Simulation summary

| Compound | Symmetry | Method | Remark | Result |
|---|---|---|---|---|
| FeCaO4 | No. 88 | r2SCAN | - | largest atomic magnetic moment 1.26 Bohr magnetons; spontaneous magnetization 0.00 T; lowest energy among non-FM spin configurations, referenced to FM -14 meV per magnetic atom |
| CrTm3O6 | No. 148 | r2SCAN | 4f moments left out; the magnetic order is undecided | largest atomic magnetic moment 2.48 Bohr magnetons; spontaneous magnetization 0.27 T; lowest energy among non-FM spin configurations, referenced to FM 0.0 meV per magnetic atom |
| ZnCoMg | No. 74 | r2SCAN | the magnetic order is undecided | largest atomic magnetic moment 1.40 Bohr magnetons; spontaneous magnetization 0.30 T; abs((N_↑ − N_↓)/(N_↑ + N_↓)) at E_F 15 %; lowest energy among non-FM spin configurations, referenced to FM -1 meV per magnetic atom |
| NbV2O7 | Pa-3 | r2SCAN | the magnetic order is undecided | largest atomic magnetic moment 0.26 Bohr magnetons; spontaneous magnetization 0.06 T; lowest energy among non-FM spin configurations, referenced to FM 4 meV per magnetic atom |
| TaScC | No. 164 | r2SCAN | - | largest atomic magnetic moment 0.10 Bohr magnetons; spontaneous magnetization 0.00 T; abs((N_↑ − N_↓)/(N_↑ + N_↓)) at E_F 0.00 %; lowest energy among non-FM spin configurations, referenced to FM -22 meV per magnetic atom |
| IrNi5 | No. 12 | r2SCAN | - | largest atomic magnetic moment 0.91 Bohr magnetons; spontaneous magnetization 0.83 T; abs((N_↑ − N_↓)/(N_↑ + N_↓)) at E_F 71 %; lowest energy among non-FM spin configurations, referenced to FM 54 meV per magnetic atom |
| Ga2Mn3Lu3Si | No. 189 | r2SCAN | - | largest atomic magnetic moment 3.75 Bohr magnetons; spontaneous magnetization 0.00 T; abs((N_↑ − N_↓)/(N_↑ + N_↓)) at E_F 0.00 %; lowest energy among non-FM spin configurations, referenced to FM -136 meV per magnetic atom |
| NiSnO3 | R-3 | r2SCAN | - | largest atomic magnetic moment 1.66 Bohr magnetons; spontaneous magnetization 0.00 T; lowest energy among non-FM spin configurations, referenced to FM -4 meV per magnetic atom |